Calculated properties

| Formula | Space group | Case | Theory | Remark | Total magnetic moment per cell [μB] | Maximum local spin moment [μB] |
|---|---|---|---|---|---|---|
| Ta2LiKO6 | Pmm2, no. 25 | neutral O vacancy (site 3 of 4), 30-atom supercell | DFT (PBEsol) | doubtful: the moment doesn't fit the electron count, so bands are partly filled on this k-mesh | 0.833 | 0.115 |